crystal & system & functional & solution energy of Na on the Si site [eV] & solution energy of Na on the Si site at saturation [eV] & misfit volume of substitutional sodium on the silicon sublattice [Å3] \\
\hline
FeB-type hafnium monosilicide & single sodium impurity atom & DFT-r2SCAN & 3.57 & 3.57 & 9.4 \\